Simulation summary

MoV3Se8 (C2/m, monoclinic) by DFT (PBEsol) => near-Fermi-level density of states (DOS, window half-width ≈ 0.4 eV) 0.616 states/eV per atom, spin polarization ratio near the Fermi energy 4.13 %, maximum atom-resolved spin moment 1.062 Bohr magnetons